We ran r2SCAN on interstitial H in amorphous In-Sn oxide (In:Sn = 5:1) (charge -1, as a hydroxyl whose O is bonded to In at 2.10 Å, In at 2.12 Å, with the next O 2.39 Å from H) (remark: a learned potential made the glass; this method's wavenumbers just missed their lab check) and found that its O-H stretching mode frequency (harmonic) is 3685 cm^-1, its d_O-H is 0.969 Å and its net atomic charge of H from Bader analysis is 0.61 e.